First-principles data

r²SCAN on HSE06 geometries run on monoclinic hafnium oxide, calcium replacing hafnium paired with tungsten replacing hafnium, charge +1, spin 1/2, about C1 symmetry, nucleus: Hf with 7 O at 2.05 to 2.26 Å, 3.78 Å from the atom with the most spin (remark: this charge is never the stable one; the isotropic part lacks core polarization) finished: isotropic component of the ¹⁷⁷Hf hyperfine tensor = -4.35 MHz, dipolar ¹⁷⁷Hf hyperfine coupling constant T (A∥ = a_iso + 2T) = 0.04 MHz
PBEsol on HSE06 geometries run on HfZrO4 (Pc), La on Hf's site next to a vacancy of O, polar orthorhombic phase, Hf and Zr in alternate (001) planes, charge 0, spin 1/2, on the O site with 2 Hf and 1 Zr at a mean 2.11 Å, about C1 symmetry, nucleus: Hf with 6 O at 2.03 to 2.22 Å, 3.6 Å from the atom with the most spin (remark: the isotropic part lacks core polarization) finished: isotropic component of the ¹⁷⁷Hf hyperfine tensor = 58.3 MHz, dipolar ¹⁷⁷Hf hyperfine coupling constant T (A∥ = a_iso + 2T) = 8.46 MHz